Q: What does r2SCAN meta-GGA give for Ti2AlC (P63/mmc) (MAX-phase structure, in shear on (10-10) along [-12-10], other stresses relaxed)?
A: The ρv² of the slowest elastic wave under 17.5% shear strain is 48.2 GPa.

Q: What does r2SCAN+rVV10 give for the reaction GeCl3* → GeCl2* + Cl* (decomposition of an adsorbed fragment; the group's Cl moves to a surface Si atom that is two bonds from its site, and its Ge atom bonds to a surface Si atom that is two bonds from its site) at the two atoms of one dimer (Si-GeCl3 and Si-Cl) on otherwise clean Si(001)-2×1 (2.36 nm² cell) (remark: the path was followed in a higher electronic state; the surface rearranged as it relaxed)?
A: The difference in zero-point energy between products and reactants (products minus reactants) is 0.02 eV.

Q: What does r2SCAN meta-GGA give for a free-standing wire, 0.86 nm across and running along [110], of AlNb₃ (Pm3̄n) (24 atoms per unit cell, composition Al₆Nb₁₈, T = 300 K, transport along the wire axis) (remark: not checked against measurements; magnetic here, unlike the bulk, perhaps spuriously; functionals differ widely on its moments)?
A: The ballistic conductance is 0.972 G₀, the Sharvin conductance per unit cross section GSh/A is 0.131 ×10¹⁵ S/m², the ballistic conductance per area normalized to the bulk value is 0.131, the conductivity relative to bulk at the same constant relaxation time is 0.0532 and the relative contribution of the majority spin channel to the total ballistic conductance is 49 %.

Q: What does HSE06 ΔSCF on r2SCAN+rVV10 geometries give for a surface Al atom (bonded to 5 O, and to Cl of the adsorbate; 0.1 Å below the adsorbate-free surface's top heavy atom) beside reacted HCl (split into Cl (on Al) and H (on O)) on clean α-Al₂O₃(11̄02) (θ = 0.82 nm⁻²) (remark: its lab check passed, but had no case like this; its calibration, in a metal, may not carry over; other products may be lower)?
A: The EB(Al 2p3/2) (adsorbate-free surface E_vac = 0, calibrated to one experimental line) is 79.16 eV.

Task: estimate the r2SCAN meta-GGA result for Be on Ga's site next to interstitial Be in wurtzite GaN (P63mc) (charge +1) (remark: such values missed their lab check).
Answer: initial-state N 1s BE shift vs. the perfect crystal (avg. of 2 atoms, 1.5 Å from defect center) 0.74 eV, initial-state ΔBE(N 1s) vs. defect-free crystal (single atom at r = 2.0 Å from defect center) 0.09 eV, initial-state ΔBE(N 1s) vs. defect-free crystal (single atom at r = 2.4 Å from defect center) -0.07 eV, initial-state ΔBE(N 1s) vs. defect-free crystal (single atom at r = 2.7 Å from defect center) 0.89 eV and initial-state ΔBE(N 1s) vs. defect-free crystal (single atom at r = 3.9 Å from defect center) 0.32 eV

Task: estimate the DFT (PBEsol) result for PtAl2 (Fm-3m) (fluorite-type structure, in shear on (111) along [11-2], other stresses relaxed) (remark: not checked against measurements; in r2SCAN an instability sets in before the peak).
Answer: engineering shear strain γ at the ideal shear strength 29.3 %

Q: What does r2SCAN ΔSCF on r2SCAN+rVV10 geometries give for an O atom (in C5H5MgO3; bonded to 2 O) of the adsorbed product of the step O-Mg(C5H5)* + O3 → O-Mg(C5H5O3)* (earlier: MgCp2 binds at O-H and loses Cp as CpH) on hydroxyl-terminated MgO(111) with 13.1 bridging OH groups per square nanometer (θ = 1.09 nm⁻²) (remark: its lab check passed, but had no case like this; the product may have lower forms; less sure, as electrons probably drifted into a level that the hole pulls down)?
A: The EB(O 1s) (adsorbate-free surface E_vac = 0, calibrated to one experimental line) is 536.97 eV, the O 1s CLS relative to the substrate component is 4.74 eV and the relaxation contribution to the O 1s chemical shift with respect to the substrate peak is -0.21 eV.

Q: What does DFT (PBEsol) give for the band of the Hf-Cl stretch of Cl bonded to Hf (one mode per cell) at the reacting site after the step O-HfCl3* + H2 → O-HfHCl2* + HCl (earlier: HfCl4 binds at O-H and loses Cl as HCl) on α-cristobalite SiO2(101) with 4.9 single silanols per nm² (1.6 nm² cell) (remark: such values missed their lab check in r2SCAN+rVV10; the product may have lower forms)?
A: The harm. freq. is 382 cm-1.